Calculated properties

Within r2SCAN, NiCuZn in Imm2 is found to have a formation energy per atom of -0.1 eV/atom.
Within r2SCAN+rVV10, Ca3La5Se8 in R-3m is found to have a formation energy per atom of -2.3 eV/atom.